phonons at Γ and the response to a field (r2SCAN+rVV10) gives Zn2GeAs2I2 [P-4m2] (temperature: 600, bands: hse06, carriers: electrons, doping: 19) an ε_s (AMSET input) of 9.8 and a ħω_po of 13 meV.

r2SCAN gives Pb9Cu4Se9S2 [C2/m] a formation enthalpy of -0.51 eV per atom.

HSE06 gives NaAgSb2 [Pna2_1, no. 33] a calculated bandgap of 0.87 eV.

DD-r2SCANH with spin-orbit coupling gives Si2As11 [P2/m, no. 10] a calculated bandgap of 0.74 eV.

r2SCAN predicts that the (113) surface of BaRu3O6 [Cmcm] has a surface energy per unit area of 1.07 J m-2.

r2SCAN predicts that Pt4Zn3Al [I4/mmm, no. 139] has a current spin polarisation (positive for majority spin) of 0.00 %, a lowest plasma frequency ω_p along any direction of 5.87 eV, a largest principal plasma frequency of 8.30 eV, a resistivity–MFP product of 13.1 10⁻¹⁶ Ω m², a ρ_0λ along the optimal transport axis of 8.7 10⁻¹⁶ Ω m² and a ρ_0λ along the worst transport axis of 17.6 10⁻¹⁶ Ω m².

Boltzmann equation in r2SCAN predicts that marcasite-type ruthenium diphosphide has an average lattice thermal conductivity at 300 K from the Boltzmann transport equation with r2SCAN of 40.26 W/mK, a lattice contribution to the thermal conductivity along the least conducting axis at 300 K, calculated by solving the BTE with the r²SCAN functional of 39.52 W/mK, a max-to-min anisotropy ratio of the phonon thermal conductivity at 300 K from r²SCAN BTE calculations of 1.04, an average phonon broadening relative to mode frequency at 300 K from the BTE with the r2SCAN functional of 0.37 % and an off-diagonal fraction κ_OD/κ_L at 300 K (BTE, r2SCAN) of 0.20 %.

r2SCAN+rVV10 predicts that KIn3S5 [R32, no. 155] has a calculated Kane parameter E_p for the transition across the lowest direct bandgap of 0.92 eV.

r2SCAN gives Zn2Ge5N8 [Pmn2_1, no. 31] a bulk elastic modulus of 168 GPa.

r2SCAN predicts that Ag2BiHg2Al4SbTe6 [Pmm2, no. 25] has a mean atomic volume of 31.8 A^3/atom.

r2SCAN+rVV10 predicts that the (131) surface of CsNdCuTe3 [Cmcm] has a surface energy per unit area of 0.38 J m-2.

G0W0 with the Bethe-Salpeter equation (from r2SCAN) gives KAcS2 [R-3m, no. 166] a lowest direct excitonic transition energy from G₀W₀ and the Bethe–Salpeter equation of 4.15 eV and a calculated binding energy of the exciton associated with the optical gap of 0.49 eV.

r2SCAN predicts that Li4Pd [C2/m] has a magnetization M of 0.00 Bohr magnetons per atom.

r2SCAN gives the (102) surface of Ca6CBi2 [P4/mmm] (remark: perhaps lowered by a distortion) a surface energy per unit area of 0.72 J m-2.

r2SCAN predicts that TaMo [Cmmm, no. 65] has a mean atomic volume of 16.6 A^3/atom.

HSE06 gives GdCuO2 [Pnma] a calculated bandgap of 3.66 eV.

r2SCAN+rVV10 predicts that the Cs2MgSnTe4 (100) surface [C2/c, no. 15] has a surface energy per unit area of 0.30 J m-2.

r2SCAN predicts that MgZn2P2 [P-3m1, no. 164] has a ρ of 4.17 g/cc, an E_hull (compound itself excluded from the hull) of -28 meV per atom and a cohesive energy of 2.77 eV per atom.

HSE06 gives Na3Li3As2 [P-3m1, no. 164] a calculated bandgap of 1.29 eV.

r2SCAN gives KBaHfTaO6 [P4/nmm, no. 129] a ρ of 7.64 g/cc and a cohesive energy of 6.70 eV per atom.

r2SCAN+rVV10 gives InSbSe3 [Pnma] (remark: without LO-TO splitting) a highest Γ-point phonon frequency of 223 cm^-1.

r2SCAN, on the structure from HSEsol, of the electrons alone, at long wavelengths predicts that LiCaBr3Cl2 [Pnma, no. 62] has a r2SCAN refractive index of 2.042 and a r2SCAN birefringence of 1.059.

r2SCAN+U gives Ag2BiNi2V3O12 [I4_1/acd, no. 142] (temperature: 300) a 4-phonon to total scattering rate ratio τ_4ph⁻¹/τ_tot⁻¹ for heat-carrying modes (phonon BTE, r2SCAN+U, 300 K) of 17.0 % and a MFP above which phonons contribute half of κ_L at 300 K from the Boltzmann transport equation with r²SCAN+U of 1.4 nm.

HSE06 predicts that Mg2AsI6Br [P-1] has a calculated bandgap of 3.30 eV.

a learned potential, harmonic, on a structure that the potential relaxed and DFT didn't predicts that Sr3LaO4 [Pm-3m, no. 221] has a wavenumber of the lowest-lying q = 0 optical phonon computed with an ML potential (negative for an unstable mode) of 127 cm^-1, a highest Γ-point phonon frequency without LO-TO splitting (machine-learning potential) of 341 cm^-1, a lowest cell-doubling zone-boundary phonon frequency (MLIP, imaginary modes shown as negative) of 88 cm^-1, a largest imaginary phonon frequency from a machine-learning potential (given as negative, 0 if none) of 0 cm^-1, an upper limit of the phonon spectrum predicted by an ML potential of 395 cm^-1 and an average phonon frequency from a machine-learning interatomic potential of 226 cm^-1.

r2SCAN+rVV10 predicts that the (10-13) surface of LiZr3Co3SnBi2 [P3m1] (no spin) (remark: may be polar) has a surface energy per unit area of 1.89 J m-2.

r2SCAN+U gives Mg8Ni3Mn2O13 [P1, no. 1] (remark: the magnetic order is undecided) a largest site-resolved magnetic moment of 4.22 μB and a ferromagnetic stabilization energy relative to the lowest competing magnetic order of -18 meV per magnetic atom.

r2SCAN predicts that the TlCoTe2 (01-12) surface [P-3m1, no. 164] has a WF of 4.33 eV.

PBEsol gives the HfZrAl6 (001) surface [I4mm, no. 107] a surface energy per unit area of 1.73 J m-2.

r2SCAN+rVV10 predicts that Hg4Sn23 [I-43m, no. 217] has a formation enthalpy of 0.04 eV per atom.

r2SCAN+U gives TiVO3 [R-3, no. 148] a calculated optical absorption edge minus bandgap of 0.20 eV, a birefringence at a wavelength of 589 nm of 1.291 and a n(589 nm) of 1.84.

r2SCAN predicts that La2Co3Al9 [Cmcm, no. 63] has a ρ of 4.99 g/cc, an E_hull (compound itself excluded from the hull) of 65 meV per atom, a cohesive energy of 4.33 eV per atom and a N(E_F) of 0.30 per eV per atom.